Simulation summary

At the GLLB-SC level, an isolated sheet of PbTiBr6 (uniaxial strain of +3.2% parallel to the shortest primitive vector) shows a theoretical band gap of 2.46 eV.

According to DFT-PBE, MgCoTi2O6 (space group R3, #146) (+1.2% axial strain in the [1-100] direction) has a lattice constant a of 5.133 Å, a lattice constant c of 13.96 Å, a density of 4.338 g/cm³, a mean distance to the nearest neighbour of 1.918 Å, a shortest distance from O to its first shell of neighbours of 1.878 Å and a longest distance from O to its first shell of neighbours of 2.208 Å.

At the DFT-PBE level, WMo3N4 (space group P-3m1, #164) (remark: without LO-TO splitting) shows a highest zone-center phonon frequency of 581 cm⁻¹.

At the DFT (r2SCAN) level, In2AsSb (space group R3m, #160) shows a volume of 31.8 Å³ per atom.

According to DFT-PBE, Li2BiNbO6 (space group R-3, #148) (at 4 GPa) has a theoretical smallest direct gap of 1.710 eV.

According to DFT (r2SCAN), ZrTa5C6 (space group P-3m1) has a formation energy of -0.80 eV per atom.

According to DFT (r2SCAN), a sheet of SnPbSSe (+0.75% biaxial strain in its plane) (remark: doubtful) has an electron affinity of 2.51 eV.

At the DFT-PBE level, TaNbTiN3 (space group P-6m2, #187) shows a volume of 10.4 Å³ per atom.